DFT results

Q: What does DFT (r2SCAN) give for the (110) surface of SrGaP (Pnma) (7.7 Å film)?
A: The E_vac − E_CBM is 3.0 eV.

Task: estimate the hybrid DFT (HSE06) result for the (110) surface of In₂NAs (Pmc2₁) (6.7 Å thick layer).
Answer: E_vac − E_CBM 4.1 eV